First-principles data

Task: estimate the PBE0 result for a H interstitial next to a substitutional Sr impurity at the Hf site in o-hafnium dioxide (space group Pca21) (remark: the host may rearrange around Sr_Hf–H_i(+2); the host may rearrange around Sr_Hf(+1)).
Answer: binding energy E_b (energy released on pairing) for (Sr_{Hf}-H_{i})^{2+} formed from Sr_{Hf}^{1+} + H_{i}^{1+} 0.11 eV